Calculated properties

TiAu$_{4}$In (Pmmm) by DFT-r2SCAN => absolute value of the spin moment μ$_{S}$ at the Ti site (SOC included) 0.61 μ_B, net spin moment with SOC 0.76 μB per formula unit
CrSn$_{2}$F$_{11}$ (Iba2) by r2SCAN+U => absolute value of the spin moment μ$_{S}$ at the Cr site (SOC included) 2.41 μ_B, net spin moment with SOC 3.00 μB per formula unit
Rb$_{2}$VPoSe$_{2}$ (C2/m) by r2SCAN+rVV10 => absolute value of the spin moment μ$_{S}$ at the V site (SOC included) 0.58 μ_B
MgTi$_{2}$CoIr$_{2}$Ga$_{2}$ (P-4m2) by DFT-r2SCAN => absolute value of the spin moment μ$_{S}$ at the Co site (SOC included) 1.63 μ_B
AuVSe$_{2}$ (P6$_{3}$/mmc) by DFT-r2SCAN => absolute value of the spin moment μ$_{S}$ at the V site (SOC included) 1.52 μ_B
K4U3MoO12 (I4/mmm) by r2SCAN+U => absolute value of the spin moment μ$_{S}$ at the Mo site (SOC included) 1.78 μ_B, net spin moment with SOC 3.93 μB per formula unit
Cd$_{4}$CrPaO$_{8}$ (R3m) by r2SCAN+U => absolute value of the spin moment μ$_{S}$ at the Cr site (SOC included) 2.43 μ_B
Gd$_{2}$W$_{2}$O$_{9}$ (P-1) by DFT-r2SCAN => absolute value of the spin moment μ$_{S}$ at the Gd site (SOC included) 6.86 μ_B